Simulation summary

1. AuCuSn2 [R3], neutral Cu vacancy (site 1 of 3), 24-atom cell, from the pure elements: revPBE (remark: doubtful: it includes the strain energy of another functional's geometry) defect formation energy 0.08 eV
2. 2H-MoSe2 [P63/mmc], neutral Mo vacancy, under +3.6% of biaxial strain in the (0001) plane, 24-atom cell, Mo-rich: PET-OMat-S (machine-learned potential) (remark: doubtful: it includes the strain energy of another functional's geometry) defect formation energy 4.75 eV
3. wurtzite AlN [P63mc], neutral Al vacancy, under +2.4% of biaxial strain in the (0001) plane, 48-atom cell, N-rich: PBE+D3 (remark: doubtful: it includes the strain energy of another functional's geometry) defect formation energy 5.99 eV
4. Al4P3Sb [Cm], neutral aluminum self-interstitial, vs. pure elements, 32 atoms/cell: DFT-r2SCAN defect formation energy 3.48 eV
5. LiBiCl2Br2 [Cmmm], neutral antisite bromine on the chlorine sublattice, vs. pure elements, 24 atoms/cell: MACE-MPA-0+D3(BJ) (machine-learned potential) defect formation energy 0.33 eV
6. AgCd2AlTe4 [Pmm2], neutral aluminum self-interstitial, vs. pure elements, 32 atoms/cell: DFT-PBEsol defect formation energy 1.48 eV
7. NiAl [R-3m], neutral aluminum vacancy, in the nickel-rich limit, using a cell of 32 atoms: DFT-r2SCAN defect formation energy 1.31 eV
8. Al4Sb3As [P-43m], neutral antisite antimony on the aluminum sublattice, vs. pure elements, 32 atoms/cell: DFT (LDA) (remark: doubtful: it includes the strain energy of another functional's geometry) defect formation energy 1.57 eV
9. CaScPt4 [F-43m], neutral antisite scandium on the platinum sublattice, vs. pure elements, 24 atoms/cell: DFT-PBE (remark: doubtful: it includes the strain energy of another functional's geometry) defect formation energy -0.16 eV
10. Al4N3P [Pm], neutral aluminum vacancy (site 3 of 4), +1.5% biaxial epitaxial strain on (001) (ordered-phase indexing), 32-atom simulation cell, elemental phases as reference: PET-OMat-S (machine-learned potential) defect formation energy 4.79 eV
11. GaAlNAs [P3m1], neutral nitrogen vacancy (next to 1 Al), vs. pure elements, 36 atoms/cell: optB88-vdW (remark: doubtful: it includes the strain energy of another functional's geometry) defect formation energy 2.20 eV
12. Sn2S2SeTe [P3m1], neutral selenium vacancy, vs. pure elements, 24 atoms/cell: PBE+D3(BJ) defect formation energy 1.41 eV
13. Hf2S2SeTe [P3m1], neutral lithium in an interstitial position, vs. pure elements, 24 atoms/cell: PET-OMAD-S (machine-learned potential) (remark: doubtful: it includes the strain energy of another functional's geometry) defect formation energy -1.42 eV
14. AuGaAl [I-4m2], neutral Ga-on-Au antisite, under +4.5% of biaxial strain in the (001) plane, 24-atom cell, from the pure elements: DFT-PBEsol defect formation energy 1.05 eV
15. Ge7Si3 [Cm], neutral germanium self-interstitial, in the silicon-rich limit, using a cell of 30 atoms: DFT-PBEsol defect formation energy 3.03 eV
16. Th2AlH4 [I4/mcm], neutral hydrogen vacancy, vs. pure elements, 42 atoms/cell: DFT-PBEsol defect formation energy 0.78 eV
17. MoAl5 [R-3c], neutral aluminum vacancy (next to 9 Al and 3 Mo), in the aluminum-rich limit, using a cell of 48 atoms: r²SCAN+rVV10 defect formation energy 1.42 eV
18. Sc3AlIn2N6 [P31m], neutral scandium vacancy, vs. pure elements, 36 atoms/cell: PET-OMat-S (machine-learned potential) defect formation energy 9.81 eV
19. InAs, neutral indium vacancy, in the arsenic-rich limit, using a cell of 32 atoms: DFT-PBEsol defect formation energy 2.95 eV
20. Cd5STe4 [Cm], neutral cadmium vacancy (site 4 of 5), vs. pure elements, 30 atoms/cell: DFT-r2SCAN defect formation energy 2.78 eV
21. C15 CaPt2, neutral platinum vacancy, in the calcium-rich limit, using a cell of 24 atoms: DFT-PBEsol (remark: doubtful: it includes the strain energy of another functional's geometry) defect formation energy 1.23 eV
22. CsCaCl3 [Cmmm], neutral lithium in an interstitial position, -1.5% biaxial epitaxial strain on (110) (ordered-phase indexing), 30-atom simulation cell, elemental phases as reference: PET-OMat-S (machine-learned potential) defect formation energy 0.21 eV
23. HfGeO4 [Cmmm], neutral oxygen vacancy (next to 1 Ge and 2 Hf), vs. pure elements, 24 atoms/cell: DFT-PBEsol defect formation energy 5.20 eV
24. W3Mo5 [Pmmm], neutral molybdenum vacancy (site 1 of 4), in the tungsten-rich limit, using a cell of 32 atoms: DFT-PBEsol (remark: doubtful: it includes the strain energy of another functional's geometry) defect formation energy 3.57 eV